Task: estimate the r2SCAN meta-GGA result for Zr2CO (C2/c, #15).
Answer: energy width ΔE of the hyperbolic window 0.00 eV and mean imaginary dielectric constant ε₂ due to interband transitions at wavelengths of 800 to 2500 nm 32

Q: What does r2SCAN meta-GGA give for TiNiAl2 (P4/mmm, #123)?
A: The minimum nickel–aluminum bond distance d_min is 2.48 Å and the minimum titanium–aluminum bond distance d_min is 2.82 Å.